Calculated properties

Crystal, Space group, Method, Second-order elastic constant C44 [GPa], Poisson's ratio (Hill), Polycrystalline longitudinal sound velocity [km/s], Transverse elastic wave velocity in the polycrystal [km/s], θ_D from elastic constants [K]
SeTe2Zn3, "P3m1, No. 156", SevenNet-0 (machine-learned potential), 14.86, 0.337, 3.574, 1.771, 195.9